Calculated properties

Crystal; Space group; System; Method; Lowest optical phonon at the zone centre (negative if imaginary) [cm⁻¹]
AgCd; Pm-3m; +2.25% biaxial strain in the (001) plane; PBEsol; 130.0